Calculated properties

Compound & System & Functional & Remark & Result \\
\hline
AlN in the NaCl (B1) structure containing 8.33% calcium and 8.33% silicon on the metal sites & fully relaxed Al$_{40}$Ca$_{4}$Si$_{4}$N$_{48}$ supercell, one special quasi-random structure & HSE06 on r²SCAN+rVV10 geometries & not checked against measurements & highest filled level relative to the wurtzite phase's (aligned at the anions) 0.20 eV; lowest empty level relative to the wurtzite phase's (aligned at the anions) 0.84 eV \\
the gas-phase reaction Cu(triaz) → Cu + triaz & triaz: 1,3-diisopropyltriazenido & PBE0-D3(BJ) & - & Cu-N distance to the leaving ligand in the reactant 2.017 Å; total Wiberg-Mayer bond order to the leaving ligand 0.72; Bader charge on the leaving ligand in the reactant -0.54 e; electronic dissociation energy to unrelaxed fragments 277 kJ/mol \\
the reaction CH2CH(CH)O* → CH2CHO* + CH* on Ir(111) & - & r²SCAN+rVV10//rev-vdW-DF2 & the same calculation in rev-vdW-DF2 missed its lab check & activation barrier from the adsorbed reactant 0.37 eV \\
clean Ge(100)-p(2×2) with buckled dimers & etch step (*Ge)2(*GeF)GeF → the surface without it + GeF2(g) (GeF2 leaving, with its neighbour's F; once the site has reacted with 1 F2), 1.28 nm² supercell & rev-vdW-DF2//r²SCAN+rVV10 & not checked against measurements; for the first to leave a perfect terrace; it's only for a move to another site & reaction energy (to the adsorbed products, before desorption) 1.42 eV \\
interstitial C atom at the Σ5 (210)[001] symmetric tilt boundary of fluorite-structured NiSi$_{2}$ & solute coverage of one atom per 1.30 nm² & r2SCAN meta-GGA & not checked against measurements & segregation energy from an interstitial site in bulk NiSi2 (negative if bound) (most stable site) -2.89 eV \\
monatomic iodine adsorbed on the Si-terminated (112) facet of tetragonal-phase MoSi$_{2}$ after adsorption of 19.4 molybdenum atoms per square nanometer & supercell area of 1.24 nm² & rev-vdW-DF2 & the surface itself rearranges; the layer rearranges into a lower form than its reference & shortest bond from adsorbate I to surface Mo 2.82 Å \\
bare W(110) & inhibitor layer of 1-hexene (bound by BuCHCH2 → C6H11* + ½ H2), 1.48 nm² cell, 0.7 molecules per nm² & r²SCAN+rVV10 & - & mean length of the C-W bonds to the surface 2.34 Å; mean Bader charge of a molecule's largest adsorbed fragment -1.02 e; change in the cell's dipole moment from the uninhibited surface (positive if its positive end points outward) 0.68 e Å \\
perovskite-type SrTiO$_{3}$ in which calcium replaces 2 of the strontium atoms in 8 formula units & one quasi-random cell, stress-free, space group Pmm2, pseudocubic axes a ≤ b ≤ c, single domain at 0 K and fixed strain & r²SCAN+rVV10 with PBEsol's Born charges and ε∞ & this method missed its lab check; the perovskite cell's tilts and polarity may come from its cation order; a very soft mode makes the permittivity uncertain along one axis; the cell is polar, so this may be a frozen ferroelectric's response; omits the quantum motion that keeps real SrTiO3 non-polar & mean static permittivity 425; static permittivity along a 630; static permittivity along b 530; static permittivity along c 120 \\
gaseous CS2 & name: carbon disulfide & B2GP-PLYP-D3(BJ)//ωB97X-D3(BJ) & - & vertical ionization energy 10.15 eV; adiabatic ionization energy 10.12 eV \\
SF$_{6}$ on 1 ML H-capped Si(111) (one H atop each top Si) & adsorbed without dissociation, 0.87/nm² & HSE06-D3//r²SCAN+rVV10 & not checked against measurements & adsorption energy (negative if bound) -0.18 eV \\
reaction W(CO)$_{3}$(PH$_{3}$)(g) → W(CO)$_{2}$(PH$_{3}$)(g) + CO(g) & - & r²SCAN-D4//ωB97X-D3(BJ) & not checked against measurements & bond dissociation energy at 0 K 2.62 eV \\
α-cristobalite SiO2(101) with 4.9 single silanols per nm² & etch step (*NH)2(*O)SiF + H2O(g) → (*NH)2SiF(OH) + *OH (H2O breaking the Si-O back bond; NH in place of two of the site's O neighbours), 1.63 nm² cell & r²SCAN+rVV10 & not checked against measurements & adsorption energy before reaction (negative if bound) -0.72 eV; reaction energy (from the separated reactants to the product) 0.13 eV; reaction energy (from the separated reactants to the product, at the best site found) -0.02 eV \\